Computed values

Calculations on the first transition state in the aqueous cleavage of the Si-C bond of Si(OSiH3)2(OH)-CH3 (a cluster model of a low-k organosilicate) by HF2⁻ (3 further explicit waters, etchant at 1 mol/L, associative path; at this point: Si-F forms and H transfer) with B3LYP-D4/C-PCM yield a Si–C distance to the leaving group of 1.843 Å, a modulus of the imaginary frequency ωi of 131 cm-1, a d(Si–F) of the forming bond of 2.427 Å and an angle between the incoming and leaving groups at the reaction center of 87 deg.
With ωB97X-D3(BJ), we obtain for gaseous SiMe2Cl⁺ (singlet, cation of: chlorodimethylsilicon) a central atom–ligand distance d(Si–C) of 1.818 Å, a r(Si-Cl) of 1.969 Å, a ∠C–Si–C of 125 deg, a C-Si-Cl bond angle (min.) of 117 deg and a widest C–Si–Cl angle of 118 deg.
With ωB97X-D3(BJ), we obtain for the gas-phase ligand exchange SiH3N(CH3)2 + Al(C2H5)3 → SiH2(CH2CH3)(N(CH3)2) + AlH(C2H5)2 a length of the newly formed Si–C bond in the first product of 1.87 Å, a Mayer bond order of the first product's new silicon–carbon bond of 1.07, a Hirshfeld charge of Si in the first product of 0.35 e, a r(Al–H) for the bond formed in the second product of 1.60 Å, an Al-H Mayer BO (bond formed, product 2) of 0.95 and a Hirshfeld charge on Al in the second product of 0.54 e.
With ωB97X-D3(BJ), we obtain for gaseous Si(CH2tBu)Cl3⁻ (doublet, anion of: trichloro(neopentyl)silane) a central atom–ligand distance d(Si–C) of 1.901 Å, a shortest center-to-ligand Si-Cl distance of 2.124 Å, a maximum centre-to-ligand Si–Cl distance of 2.284 Å, a C-Si-Cl bond angle (min.) of 99 deg, a widest C–Si–Cl angle of 101 deg and a Cl-Si-Cl bond angle (min.) of 95 deg.